Computed values

compound	symmetry	system	functional	remark	result
Ga₂Al	P4/mmm	(001)-oriented surface, 12.2 Å film	LDA (VWN)	-	calculated bandgap energy 0.00 eV
In₄GaAsSb₄	I4̄m2	(100)-oriented surface, 6.7 Å film	r²SCAN	-	average nearest-neighbor distance ⟨d_NN⟩ 2.734 Å; geometric slab thickness excluding atomic radii 5.199 Å; minimum interatomic distance 2.643 Å
BaRh₂B₂	I4/mmm	(101)-oriented surface, 7.3 Å film	HISS+SOC	-	calculated bandgap energy 0.00 eV
τ4-FeAl₃Si₂	Pbcn	Zn substituting for Al (10-fold site), 1 in 12	DFT-LDA	-	substitution energy E_sub 0.33 eV
Ba₄PoI₄	C2/m	(001)-oriented surface, 10.4 Å film	HSE	-	workfunction 2.29 eV
MnFeAl	I4mm	(100)-oriented surface, 9.3 Å film	GGA-PBEsol	doubtful	workfunction 4.02 eV
Ba₃SrIr₂O₈	Amm2	-	SevenNet-l3i5 (machine-learned potential)	-	atomic volume 15.6 Å3/atom
MgAl3Sc2Cd2	Immm	-	GGA-PBEsol	-	formation enthalpy -0.27 eV per atom
Nb₆Mo₅Pt	C2/m	neutral antisite Mo on the Nb sublattice (next to 7 Mo, 6 Nb and 1 Pt), 24-atom cell	r²SCAN	-	average displacement of first-nearest-neighbor atoms away from the defect site -0.015 Å; largest displacement of a host atom 0.025 Å
Y₆PdBi₂	P6̄2m	-	r²SCAN	-	electronic DOS in a window of about ±0.2 eV centered on the Fermi energy 1.332 states/eV per atom
Fe₂Co₄CGe₂	I4/mmm	(101)-oriented surface, 8.3 Å film	GGA-PBEsol	-	specific surface energy 2.13 J m-2
CsAgBiCl6	C2	(100) surface, 3.6 Å film	r²SCAN	doubtful: the cells may differ in a second way, such as a distortion that only some of them made, so their differences needn't come from the stated change	workfunction 6.17 eV